Calculated properties

| formula | space group | system | functional | remark | result |
|---|---|---|---|---|---|
| 4H-carborundum | - | native Si interstitial (Siᵢ), spin magnetic moments of 1 and 0 μB in charge states -1 and -2, respectively | DFT-r2SCAN | one charge is never the lowest (negative U); the carrier changes its orbital on the way; such barriers missed their lab check, and real ones can be far lower | classical capture barrier from the configuration-coordinate curves (electron capture at charge -1) 0.06 eV; Marcus capture barrier (electron capture at charge -1) 0.06 eV; Marcus capture barrier (hole capture at charge -2) 2.33 eV |
| wurtzite gallium mononitride | - | complex of Sc substituting for Ga and a N monovacancy (Sc_{Ga}–V_{N}), spin magnetic moments of 0 and 1 μB in charge states +1 and 0, respectively | HISS | from an extrapolated curve; such barriers missed their lab check, and real ones can be far lower | classical capture barrier from the configuration-coordinate curves (electron capture at charge +1) 0.03 eV |
| baddeleyite-type hafnium dioxide | - | Au substituting for Hf (Au_{Hf}), spin magnetic moments of 1 and 0 μB in charge states +2 and +1, respectively | DFT-HSE06 | the host also self-traps holes; such barriers missed their lab check, and real ones can be far lower | classical capture barrier from the configuration-coordinate curves (hole capture at charge +1) 0.15 eV |
| β-trisilicon tetranitride | - | native Si interstitial (Siᵢ), total spin moment of 1 μB in the -3 charge state and 0 μB in the -4 charge state, with a metastable structure in the -3 charge state | DFT-r2SCAN | an unsure charge correction; such barriers missed their lab check, and real ones can be far lower | classical capture barrier from the configuration-coordinate curves (electron capture at charge -3) 0.03 eV; Marcus capture barrier (electron capture at charge -3) 0.03 eV |
| cubic indium sesquioxide | - | In monovacancy (V_{In}), In sublattice position coordinated by 6 O atoms, mean separation 2.18 Å, total spin magnetization 1 μB (charge state -2), 0 μB (charge state -3), metastable state of the -2 defect | DFT-HSE06 | one charge is never the lowest (negative U); the carrier changes its orbital on the way; the host also self-traps holes; from an extrapolated curve; such barriers missed their lab check, and real ones can be far lower | classical capture barrier from the configuration-coordinate curves (hole capture at charge -3) 0.19 eV |
| InGaZnO4 | P2/m | vacancy of O next to interstitial H, with its cations ordered, on the O site with 3 In + 1 Zn neighbours at a mean 2.12 Å, net spin 1 μB at charge +2 and 0 μB at charge +1, in a metastable form at charge +1 | DFT-HSE06 | one charge is never the lowest (negative U); the pair isn't bound at some charges; one vibration describes it poorly; such barriers missed their lab check, and real ones can be far lower | classical capture barrier from the configuration-coordinate curves (electron capture at charge +2) 0.01 eV; Marcus capture barrier (electron capture at charge +2) 0.02 eV; classical capture barrier from the configuration-coordinate curves (hole capture at charge +1) 0.29 eV; Marcus capture barrier (hole capture at charge +1) 0.30 eV |
| monoclinic zirconium oxide | P2₁/c | Te substituting for O (Te_{O}), O sublattice position coordinated by 4 Zr atoms, mean separation 2.21 Å, total spin magnetization 1 μB (charge state +3), 0 μB (charge state +2), metastable state of the +2 defect | DFT-r2SCAN | it has rearranged away from the named sites; one charge is never the lowest (negative U); the host also self-traps holes; such barriers missed their lab check, and real ones can be far lower | classical capture barrier from the configuration-coordinate curves (hole capture at charge +2) 0.15 eV; Marcus capture barrier (hole capture at charge +2) 0.08 eV |
| alpha-aluminium oxide | R3̄c | Se substituting for O (Se_{O}), spin magnetic moments of 1 and 0 μB in charge states +1 and 0, respectively | HISS | one charge is never the lowest (negative U); such barriers missed their lab check, and real ones can be far lower | classical capture barrier from the configuration-coordinate curves (hole capture at charge 0) 0.64 eV; Marcus capture barrier (hole capture at charge 0) 0.52 eV |
| β-gallia | C2/m | Te substituting for O (Te_{O}), O sublattice position coordinated by 4 Ga atoms, mean separation 2.01 Å, total spin magnetization 0 μB (charge state +6), 1 μB (charge state +5), metastable state of the +5 defect | DFT-HSE06 | it has rearranged away from the named sites; the same atoms are lower as another defect; one charge is never the lowest (negative U); an unsure charge correction; one vibration describes it poorly; the host also self-traps holes; such barriers missed their lab check, and real ones can be far lower | classical capture barrier from the configuration-coordinate curves (hole capture at charge +5) 0.00 eV |
| alpha-quartz silicon(IV) oxide | - | Ag interstitial (Agᵢ), total spin moment of 1 μB in the 0 charge state and 0 μB in the -1 charge state, with a metastable structure in the 0 charge state | DFT-r2SCAN | one charge is never the lowest (negative U); such barriers missed their lab check, and real ones can be far lower | classical capture barrier from the configuration-coordinate curves (electron capture at charge 0) 1.29 eV; Marcus capture barrier (electron capture at charge 0) 1.43 eV; Marcus capture barrier (hole capture at charge -1) 0.96 eV |
| zinc-blende SiGe | - | complex of B substituting for Si and a Ge monovacancy (B_{Si}–V_{Ge}), ordered alloy, total magnetic moment 0 μB for q = -1 and 1 μB for q = -2 | DD-r2SCAN | the same atoms are lower as another defect; the spin is unsure; the pair isn't bound at some charges; the carrier changes its orbital on the way; such barriers missed their lab check, and real ones can be far lower | classical capture barrier from the configuration-coordinate curves (electron capture at charge -1) 0.00 eV; Marcus capture barrier (electron capture at charge -1) 0.00 eV |
| diamond cubic elemental silicon | Fd3̄m | Ta interstitial (Taᵢ), spin magnetic moments of 3 and 2 μB in charge states +2 and +1, respectively | DFT-r2SCAN | the spin is unsure; from an extrapolated curve; such barriers missed their lab check, and real ones can be far lower | classical capture barrier from the configuration-coordinate curves (electron capture at charge +2) 1.41 eV |